DFT results

Task: estimate the r2SCAN ΔSCF on HSE06 geometries result for a Si atom (bonded to 3 O at 1.61 to 1.63 Å and 1 Si at 2.48 Å; 1.2 Å from the defect's centre; 2.1 Å into the amorphous SiO2 from the interface) at an O vacancy (charge 0; 1.0 Å into the amorphous SiO2 from the interface) in a stack of SiO2-on-silicon system with (111) substrate orientation (remark: atoms' shifts narrowly missed their lab check; one small model of the interface; the frozen core made Si's shifts 12% too large in test molecules).
Answer: Si 2p core-level shift relative to the same atom in the defect-free structure -0.76 eV

Task: estimate the PBEsol ΔSCF on HSE06 geometries result for a Si atom (bonded to 4 Si at 2.35 Å; 2.7 Å from the defect's centre; 7.1 Å into the Si from the Si/SiO2 interface at the channel's lower face) at interstitial H (charge -1; 7.4 Å into the Si from the Si/SiO2 interface at the channel's lower face) in a stack of ZrO2/SiO2/Si(001) (remark: atoms' shifts narrowly missed their lab check; one small model of the interface; the frozen core made Si's shifts 12% too large in test molecules).
Answer: Si 2p XPS chemical shift from the mean binding energy inside the defect-free silicon -0.34 eV, initial-state term of the Si 2p XPS chemical shift, measured from the mean peak position within the Si layer of the defect-free model -0.31 eV and total minus initial-state Si 2p binding energy shift, both relative to the interior average of the defect-free Si -0.03 eV

Task: estimate the HSE06 ΔSCF result for a Si atom (bonded to 4 O at 1.59 to 1.67 Å; 2.3 Å from the defect's centre; 0.9 Å into the amorphous SiO2 from the interface) at interstitial H (charge +1; 1.7 Å into the amorphous SiO2 from the interface) in a stack of amorphous SiO2 with a monoclinic HfO2(001) overlayer (remark: atoms' shifts narrowly missed their lab check; one small model of the interface; the frozen core made Si's shifts 12% too large in test molecules).
Answer: Si 2p core-level shift relative to the same atom in the defect-free structure 1.17 eV

Q: What does PBEsol ΔSCF on HSE06 geometries give for a Si atom (bonded to 1 H at 1.47 Å, 2 O at 1.65 to 1.67 Å and 1 N at 1.78 Å; bonded to the added H; 2.5 Å into the amorphous Si4O5N2 from the interface) at an O vacancy with added H (charge -1; 2.1 Å into the amorphous Si4O5N2 from the interface) in a stack of Si4O5N2-on-silicon system with (001) substrate orientation (remark: atoms' shifts narrowly missed their lab check; one small model of the interface; the frozen core made Si's shifts 12% too large in test molecules; includes this model's interface dipole)?
A: The Si 2p XPS chemical shift from the mean binding energy inside the defect-free silicon is 2.80 eV, the initial-state term of the Si 2p XPS chemical shift, measured from the mean peak position within the Si layer of the defect-free model is 1.22 eV and the total minus initial-state Si 2p binding energy shift, both relative to the interior average of the defect-free Si is 1.58 eV.

Task: estimate the r2SCAN ΔSCF on HSE06 geometries result for a Si atom (bonded to 2 O at 1.64 to 1.77 Å and 2 C at 1.86 to 1.88 Å; 3.2 Å from the defect's centre; 0.7 Å into the 4H-SiC from the interface) at a Si vacancy (charge +2; 0.7 Å into the 4H-SiC from the interface) in a stack of SiO2 on 4H-SiC(11-20) (remark: atoms' shifts narrowly missed their lab check; one small model of the interface; includes a wider rearrangement of the stack; atoms move off their sites; the frozen core made Si's shifts 12% too large in test molecules).
Answer: Si 2p core-level shift relative to the same atom in the defect-free structure 2.10 eV

Q: What does PBEsol ΔSCF on HSE06 geometries give for a Si atom (bonded to 3 O at 1.61 to 1.63 Å and 1 Si at 2.38 Å; 1.3 Å from the defect's centre; 2.3 Å into the amorphous SiO2 from the SiO2/HfO2 interface nearest the channel's upper face) at an O vacancy (charge 0; 2.1 Å into the amorphous SiO2 from the SiO2/HfO2 interface nearest the channel's upper face) in a stack of HfO2/SiO2 on Si(001) (remark: atoms' shifts narrowly missed their lab check; one small model of the interface; the frozen core made Si's shifts 12% too large in test molecules; includes this model's interface dipole)?
A: The Si 2p XPS chemical shift from the mean binding energy inside the defect-free silicon is 2.76 eV, the initial-state term of the Si 2p XPS chemical shift, measured from the mean peak position within the Si layer of the defect-free model is 1.11 eV and the total minus initial-state Si 2p binding energy shift, both relative to the interior average of the defect-free Si is 1.65 eV.

Task: estimate the HSE06 ΔSCF result for a Si atom (bonded to 3 N at 1.75 to 1.85 Å and 2 Si at 2.28 to 2.48 Å; 1.3 Å from the defect's centre; 4.7 Å into the amorphous Si3N4 from the interface at the N face (000-1) of Al0.25Ga0.75N) at an N vacancy (charge -1; 5.3 Å into the amorphous Si3N4 from the interface at the N face (000-1) of Al0.25Ga0.75N) in a stack of Al0.25Ga0.75N capped with Si3N4 on its polar surfaces (remark: atoms' shifts narrowly missed their lab check; one small model of the interface; the frozen core made Si's shifts 12% too large in test molecules).
Answer: Si 2p core-level shift relative to the same atom in the defect-free structure -1.64 eV

Task: estimate the PBEsol ΔSCF on HSE06 geometries result for a Si atom (bonded to 4 N at 1.68 to 1.96 Å; 2.4 Å from the defect's centre; 4.9 Å into the amorphous Si3N4 from the interface at the Ga face (0001) of GaN) at an N vacancy (charge +3; 3.7 Å into the amorphous Si3N4 from the interface at the Ga face (0001) of GaN) in a stack of GaN capped with Si3N4 on its polar surfaces (remark: atoms' shifts narrowly missed their lab check; one small model of the interface; includes a wider rearrangement of the stack; a bond of the stack has broken; a lower structure may be missing; the frozen core made Si's shifts 12% too large in test molecules).
Answer: ΔBE(Si 2p) vs. the interior mean of defect-free amorphous Si3N4 1.01 eV, initial-state contribution to the Si 2p core-level shift relative to the mean line position inside defect-free amorphous Si3N4 1.04 eV and total minus initial-state Si 2p BE shift, both measured from the mean line inside the amorphous Si3N4 with the defect absent -0.03 eV

Q: What does PBEsol ΔSCF on r2SCAN geometries give for the vacancy–fluorine complex (V(Zr)–F(O)) in O4SiZr in I41/amd, No. 141 (charge -3, atom: Si with 3 O at 1.60 Å and 1 F at 1.62 Å, 1.6 Å from the defect) (remark: such values missed their lab check; the frozen core may make Si's shifts 10 to 20% too large)?
A: The Si 2p core-level shift relative to the perfect crystal is 0.03 eV.

Task: estimate the HSE06 ΔSCF result for a Si atom (bonded to 4 O at 1.60 to 1.64 Å; 3.1 Å from the defect's centre; 4.9 Å into the amorphous SiO2 from the interface) at an O vacancy (charge +2; 3.1 Å into the amorphous SiO2 from the interface) in a stack of Al2O3 on SiO2 (both amorphous) (remark: atoms' shifts narrowly missed their lab check; one small model of the interface; atoms move off their sites; the frozen core made Si's shifts 12% too large in test molecules; not converged with the cell's size).
Answer: ΔBE(Si 2p) vs. the interior mean of defect-free amorphous SiO2 1.02 eV

Task: estimate the r2SCAN ΔSCF on HSE06 geometries result for a Si atom (bonded to 4 O at 1.60 to 1.70 Å; 2.3 Å from the defect's centre; 2.4 Å into the amorphous SiO2 from the Si/SiO2 interface at the channel's lower face) at interstitial H (charge +1; 2.8 Å into the amorphous SiO2 from the SiO2/Hf0.5Zr0.5O2 interface nearest the channel's lower face) in a stack of Hf0.5Zr0.5O2/SiO2/Si(001) (remark: atoms' shifts narrowly missed their lab check; one small model of the interface; the frozen core made Si's shifts 12% too large in test molecules; includes this model's interface dipole).
Answer: Si 2p XPS chemical shift from the mean binding energy inside the defect-free silicon 3.85 eV

Q: What does PBEsol ΔSCF on HSE06+D3(BJ) geometries give for a Si atom (bonded to 3 O at 1.61 to 1.66 Å and 1 Si at 2.35 Å; 1.3 Å from the defect's centre; 2.0 Å into the amorphous SiO2 from the interface) at an O vacancy (charge 0; 1.8 Å into the amorphous SiO2 from the interface) in a stack of a-SiO2 on monolayer MoS2 (remark: atoms' shifts narrowly missed their lab check; one small model of the interface; the frozen core made Si's shifts 12% too large in test molecules)?
A: The ΔBE(Si 2p) vs. the interior mean of defect-free amorphous SiO2 is -1.11 eV, the initial-state contribution to the Si 2p core-level shift relative to the mean line position inside defect-free amorphous SiO2 is -0.45 eV and the total minus initial-state Si 2p BE shift, both measured from the mean line inside the amorphous SiO2 with the defect absent is -0.66 eV.